rutile iridium oxide(100) surface, 4.5 Å film | DFT-PBE | surface formation energy: 1.78 J m-2